transition-state theory on HSE06-D3(BJ)//r2SCAN+rVV10 run on Si0.5Ge0.5(100)-(2×1) with one Cl per dimer atom, etch step (*Si)GeCl3 + Cl(g) → *Si• + GeCl4(g) (Cl• breaking the last Ge-Si back bond, from the Ge side; once the site has reacted with 2 Cl2), at a site where one Ge atom starts bonded to Cl at 2.17, Cl at 2.17, Cl at 2.17, Si at 2.52 Å, 1.22 nm² cell (remark: this method missed its lab check on barriers; includes the strain of a crowded layer; one random arrangement of the alloy; semilocal DFT tends to lower or remove radicals' barriers) finished: lg(k/s⁻¹) at 25 °C, reactant already adsorbed = 4.5, lg(k/s⁻¹) at 250 °C, reactant already adsorbed = 7.8, lg(k/s⁻¹) at 600 °C, reactant already adsorbed = 9.6
transition-state theory on RPBE//r2SCAN+rVV10 run on amorphous SiO2 surface with 4.1 OH groups per square nanometer, reaction O-H* + O-InEt2* → (O)2InEt* + C2H6 (later ligand exchange; following O-H* + InEt3 → O-InEt2* + C2H6; the grafted In is bonded to one O and one OH of the surface), 1.45 nm² cell (remark: r2SCAN+rVV10 missed its lab check on barriers; one patch of a glass that a learned potential made) finished: barrier-crossing rate constant at 100 °C expressed as log10(k/s⁻¹) = -2.3, barrier-crossing rate constant at 200 °C expressed as log10(k/s⁻¹) = 1.0, barrier-crossing rate constant at 300 °C expressed as log10(k/s⁻¹) = 3.1, barrier-crossing rate constant at 400 °C expressed as log10(k/s⁻¹) = 4.6
transition-state theory on r2SCAN+rVV10 run on mono-F-terminated Si(110), one F per top-layer Si, etch step (*Si)SiF3 + Br(g) → *Si• + SiBrF3(g) (Br• breaking the last Si-Si back bond; once the site has reacted with 2 F2), 1.25 nm² cell (remark: this method missed its lab check on barriers; a lower path may exist; semilocal DFT tends to lower or remove radicals' barriers) finished: lg(k/s⁻¹) at 25 °C, reactant already adsorbed = 5.3, lg(k/s⁻¹) at 250 °C, reactant already adsorbed = 8.3
transition-state theory on r2SCAN+rVV10 run on InAs(001)-β2(2×4), clean, reaction Ga(C2H5)3(g) → Ga(C2H5)2* + C2H5* (dissociative adsorption) at the two atoms of one dimer (bare As and bare As), the dimer is a top one, 2.96 nm² cell (remark: this method missed its lab check on barriers) finished: common logarithm of the rate constant in s⁻¹ for the adsorbed reactant to cross the barrier at 400 °C = 4.3, common logarithm of the rate constant in s⁻¹ for the adsorbed reactant to cross the barrier at 550 °C = 5.8, common logarithm of the rate constant in s⁻¹ for the adsorbed reactant to cross the barrier at 700 °C = 6.9
transition-state theory on rev-vdW-DF2//r2SCAN+rVV10 run on Ta(110) with 7.3×10¹⁴ cm⁻² F adsorbed on the terrace, etch step *TaOF2 + *F → TaOF3(g) (the Ta is an adatom, and takes F from the terrace), 1.23 nm² cell (remark: not checked against measurements; its electronic state is in doubt; the products lie above the transition state; the saddle may be that of another motion) finished: decimal logarithm of the rate constant for surmounting the barrier (s⁻¹) at T = 25 °C = 3.3, decimal logarithm of the rate constant for surmounting the barrier (s⁻¹) at T = 250 °C = 7.4, decimal logarithm of the rate constant for surmounting the barrier (s⁻¹) at T = 600 °C = 9.6
transition-state theory on RPBE//r2SCAN+rVV10 run on β-Si3N4(0001) (NH2: 6.0/nm², NH: 6.0/nm²), reaction N-H* + N-Ta(NH2)4* → (N)2Ta(NH2)3* + NH3 (condensation; following N-H* + TaCl5 → N-TaCl4* + HCl and then N-TaCl4* + NH3 → N-TaCl3(NH2)* + HCl and then N-TaCl3(NH2)* + NH3 → N-TaCl2(NH2)2* + HCl and then N-TaCl2(NH2)2* + NH3 → N-TaCl(NH2)3* + HCl and then N-TaCl(NH2)3* + NH3 → N-Ta(NH2)4* + HCl; the grafted Ta is bonded to one NH of the surface), 1.50 nm² cell (remark: not checked against measurements; may be largely strain) finished: barrier-crossing rate constant at 100 °C expressed as log10(k/s⁻¹) = -8.9, barrier-crossing rate constant at 200 °C expressed as log10(k/s⁻¹) = -4.7, barrier-crossing rate constant at 300 °C expressed as log10(k/s⁻¹) = -2.0, barrier-crossing rate constant at 400 °C expressed as log10(k/s⁻¹) = -0.1
transition-state theory on HSE06-D3(BJ)//r2SCAN+rVV10 run on fluorinated bixbyite In2O3(111), with 3.4 F per nm², ligand transfer F* + SiCl4 → Cl* + SiFCl3, which hands Cl to a top In atom (originally bonded to 3 O and 3 F), 1.78 nm² cell (remark: r2SCAN+rVV10 missed its lab check on barriers; the reagent may bind far more strongly at the surface's O) finished: lg(k/s⁻¹) at 150 °C, reactant already adsorbed = 2.9, lg(k/s⁻¹) at 250 °C, reactant already adsorbed = 4.5, lg(k/s⁻¹) at 350 °C, reactant already adsorbed = 5.7
transition-state theory on r2SCAN+rVV10 run on clean Si(001)-(2×1) under +1.5% biaxial strain, reaction Sn (adatom) + Si (top layer) → Sn (top layer) + Si (adatom) (an adatom's exchange into the top layer), 2.44 nm² cell (remark: not checked against measurements; a higher saddle may lie on the way; its electronic state is in doubt) finished: decadic logarithm of the kinetic constant for passing over the barrier, k in s⁻¹, at 400 °C = 4.4, decadic logarithm of the kinetic constant for passing over the barrier, k in s⁻¹, at 600 °C = 6.3, decadic logarithm of the kinetic constant for passing over the barrier, k in s⁻¹, at 800 °C = 7.5, decadic logarithm of the kinetic constant for passing over the barrier, k in s⁻¹, at 1000 °C = 8.3